DFT results

crystal; space group; case; theory; remark; ionisation energy [eV]
HgGeSe(1 0 0); Pmn2_1; 9.7 Å film; r2SCAN; -; 5.20
SnGe4S4Te; R3m; (11-20) surface, 3.9 Å film; PBEsol; -; 4.93
Ge5Si(0 0 1); P2_1; 11.8 Å film, hydrogen-capped; HSE12; -; 5.26
Cr2HfVN4(11-20); R3m; 4.5 Å film; r2SCAN; doubtful; 3.83